r2SCAN+rVV10 predicts that chalcopyrite copper aluminum ditelluride (110) has an E_ads of H2O (this calculation's functional) of -1.22 eV.

r2SCAN+rVV10 predicts that monoclinic manganese metavanadate (10-1) has an E_ads of H2O (this calculation's functional) of -0.92 eV.